[PBE+D3(BJ)] MoW3S8 [Pmm2]: cell parameter a = 3.152 Å, b-axis lattice constant = 12.11 Å, unit-cell parameter c = 5.460 Å, calculated density = 7.202 g/cc, average nearest-neighbor distance = 2.405 Å, shortest bond length from Mo to its first coordination sphere = 2.402 Å
[PBEsol] CuAu-type InGaP2, biaxially strained by +1.6% in the (001) plane: strain component in the direction normal to (001) = -1.619 %
[PBE] AgAlPt3O8 [R3m], +2% biaxial strain in the (0001) plane (remark: doubtful): electron effective mass = 1.26 m_0
[PBEsol] SnGe2SiO8 [Immm], +4.5% [001] uniaxial strain: electron effective mass = 0.25 m_0
[WC] L12 Zn3Ti [Pm-3m]: K_0 = 122 GPa
[PBE] Au2In2SnSb [P-4m2]: electronic density of states near the Fermi level (within about 0.2 eV) = 0.391 states/eV per atom
[PBE0] KBaTiBiO6 [F-43m], at 12 GPa: theoretical E_gap = 3.2 eV
[r2SCAN] CuAu-I ordered GaInAs2: atomic volume = 26 A^3/atom
[HSE06@PBE] In4TeSeS2, 2D slab, uniaxially strained in-plane by +2%, normal to a shortest lattice vector, remaining dimensions unchanged (remark: doubtful): conduction band minimum below the vacuum level = 4.4 eV
[PBE] MoSeTe, 2D slab (remark: doubtful): E_vac − E_VBM = 5.5 eV
[AM05] Mg2SeTe [R3m] (remark: without LO-TO splitting): highest Γ-point phonon frequency = 295 1/cm
[r2SCAN+D4] Al4Te2SeS [P3m1]: theoretical E_gap = 1.3 eV
[PBEsol] Li2TaNbO6 [P4/m]: direction-averaged hole mass m_h (harmonic mean) = 1.771 m_0
[EAM (force field)] Pd2Fe3 [I4/mmm] (remark: without LO-TO splitting): highest Γ-point phonon frequency = 270 1/cm
[PBE+D3] TeSnO4 [Cmmm]: theoretical E_gap = 0.6 eV
[PBEsol] cobalt monogermanide [Pnma]: E_f = -0.3 eV per atom
[r2SCAN] Mo2CuNiAl8 [P4/mmm], -3.6% biaxial strain in the (100) plane: theoretical E_gap = 0.0 eV
[HSE06@PBE] Sn2CO2 [I-4m2]: theoretical lowest direct bandgap = 1.335 eV
[SCAN] Si4GeSn3 [Cm], biaxially strained by -4.5% in the (001) plane, cell otherwise fixed: electronic density of states near the Fermi level (within about 0.2 eV) = 0.161 states/eV per atom
[r2SCAN] GeSiO4 [Cmmm], in the SnSiO4 lattice: min. optical phonon freq. at Γ (imag. as negative) = 150.3 1/cm
[PBEsol] SnInAg6 [P4/mmm]: cell parameter a = 4.160 Å, unit-cell parameter c = 8.300 Å, calculated density = 10.18 g/cc, average nearest-neighbor distance = 2.930 Å
[PBE] Ti2ZrBa3Se9 [P4mm], biaxially strained by +2.4% in the (100) plane: theoretical E_gap = 0.0 eV
[PBE] NbZrHf2O8 [Pmm2], -1.5% [100] uniaxial strain: theoretical E_gap = 0.0 eV
[PET-OMat-S (machine-learned potential)] Mn2NiAuSb2 [R3m]: min. optical phonon freq. at Γ (imag. as negative) = 55.12 1/cm
[PBE] VTiO4 [I-4m2], +4.5% [110]/[001] shear strain: theoretical E_gap = 0.0 eV
[r2SCAN] Re2O4Cl5 [P1]: magnetization M = 0.1 μB/atom
[PBEsol] NiPt4Mo2Si5 [Pm], -1% [001] uniaxial strain: electronic density of states near the Fermi level (within about 0.4 eV) = 0.471 states/eV per atom, E(ε) − E(0) = 0.953 meV per atom, σ (uniaxial, tension positive) = -1.903 GPa
[PBEsol] HfSiO4 [P-421m]: electron effective mass = 1.57 m_0
[LDA] Hg4Te3Se [P-43m] (remark: doubtful: the k-mesh, or the interpolation on it, may be too coarse): polycrystalline P-wave velocity = 2.832 km s⁻¹, transverse sound velocity v_t of the polycrystalline aggregate = 1.213 km s⁻¹, θ_D from elastic constants = 128.3 K
[r2SCAN+rVV10] Mo3TaTe8, 2D slab: electronic density of states near the Fermi level (within about 0.2 eV) = 0.470 states/eV per atom
[r2SCAN+rVV10] AlGaY2O6 [R3]: electron effective mass = 0.82 m_0
[vdW-DF-C09] Zn2MgS2Se [P3m1], biaxially strained by +3% in the (0001) plane: E(ε) − E(0) = 14.64 meV per atom, average in-plane stress (σ_xx + σ_yy)/2 (tensile > 0) = 3.321 GPa